r2SCAN run on Ta4N5 (I4/m), Y solute, element-rich limits at μi = μi(pure element) or where a vacancy formation energy reaches zero, other compounds neglected (remark: not checked against measurements; this route is in doubt) finished: activation energy for interstitial diffusion at equilibrium under Ta-rich conditions, referenced to the most stable site = 5.34 eV, activation energy for interstitial diffusion at equilibrium under N-rich conditions, referenced to the most stable site = 7.30 eV
PBEsol on r2SCAN geometries run on IrO2 (P42/mnm), Re solute, element-rich limits at μi = μi(pure element) or where a vacancy formation energy reaches zero, other compounds neglected (remark: not checked against measurements) finished: activation energy for interstitial diffusion at equilibrium under Ir-rich conditions, referenced to the most stable site = 6.82 eV, activation energy for interstitial diffusion at equilibrium under O-rich conditions, referenced to the most stable site = 9.48 eV
r2SCAN run on TaN (P-62m), Al solute, element-rich limits at μi = μi(pure element) or where a vacancy formation energy reaches zero, other compounds neglected (remark: not checked against measurements; may not be converged with the cell's size; this route is in doubt) finished: activation energy for interstitial diffusion at equilibrium under Ta-rich conditions, referenced to the most stable site = 8.73 eV, activation energy for interstitial diffusion at equilibrium under N-rich conditions, referenced to the most stable site = 11.43 eV